Relaxed structures from a DFT study of the reaction MoO2Cl2* → MoO2Cl* + Cl* on Si-terminated Mo3Si(110) precovered with 7.4 Cl per nm²

They can include metastable forms and reference structures, such as a clean host or a free molecule. Learned potentials proposed many of the starting structures, and made any amorphous part.

A slab (Cl10Mo48Si24), relaxed in rev-vdW-DF2 with the first 32 atoms held:
82
Lattice="11.9807 0 0 -3.9936 11.2955 0 0 0 22.5" pbc="T T F"
Si 5.99 0 6
Si 9.984 1.412 6
Si 1.997 2.824 6
Si 5.99 4.236 6
Si -1.997 5.648 6
Si 1.997 7.06 6
Si 5.99 8.472 6
Si -1.997 9.884 6
Mo 0.499 0.706 6.865
Mo 3.494 0.706 6.865
Mo -0.499 3.53 6.865
Mo 8.486 3.53 6.865
Mo 4.493 6.354 6.865
Mo 7.488 6.354 6.865
Mo 0.499 9.178 6.865
Mo 3.494 9.178 6.865
Mo 7.987 0.706 7.729
Mo 5.99 2.118 7.729
Mo 3.994 3.53 7.729
Mo 1.997 4.942 7.729
Mo 0 6.354 7.729
Mo -1.997 7.766 7.729
Mo 7.987 9.178 7.729
Mo 5.99 10.589 7.729
Mo 1.498 2.118 8.594
Mo 10.483 2.118 8.594
Mo 6.489 4.942 8.594
Mo 9.485 4.942 8.594
Mo 2.496 7.766 8.594
Mo 5.491 7.766 8.594
Mo -1.498 10.589 8.594
Mo 1.498 10.589 8.594
Si -0.002 0.006 9.432
Si 4.01 1.411 9.439
Si 7.971 2.801 9.442
Si -0.002 4.253 9.4
Si 7.992 7.065 9.431
Si -0.007 8.451 9.405
Si 3.976 9.908 9.415
Si 4.005 5.627 9.46
Mo 2.576 3.575 10.342
Mo 1.441 6.272 10.316
Mo -1.438 6.445 10.34
Mo -2.536 9.119 10.342
Mo 6.527 9.267 10.293
Mo 9.417 0.628 10.374
Mo 6.525 0.777 10.449
Mo 5.469 3.422 10.399
Mo 2.003 0.722 11.136
Mo 0.046 2.142 11.051
Mo 9.969 3.531 11.073
Mo 7.979 4.95 11.099
Mo 6.002 6.399 11.135
Mo 4.016 7.802 11.097
Mo 1.97 9.146 11.09
Mo -0.068 10.543 11.112
Mo 0.371 4.771 11.988
Mo 3.585 5.064 12.086
Mo 8.431 7.725 12.073
Mo 4.353 10.465 12.095
Mo 7.588 10.674 12.059
Mo 4.348 1.886 12.191
Mo 7.7 2.198 12.2
Mo -0.383 7.94 12.176
Si 2.016 7.074 12.645
Si 10.191 1.52 12.652
Si 5.91 4.34 12.696
Si 9.906 5.683 12.67
Si 6.037 8.583 12.682
Si 1.944 2.863 12.826
Si 1.734 11.025 12.804
Si -2.045 9.913 12.877
Cl 8.112 0.657 14.122
Cl -1.005 4.711 14.308
Cl 11.171 0.575 14.361
Cl 7.177 3.794 14.366
Cl 2.909 6.229 14.431
Cl 4.56 1.926 14.514
Cl -0.275 7.741 14.522
Cl 1.718 10.26 14.754
Cl 1.58 2.828 14.899
Cl -1.873 10.489 14.885
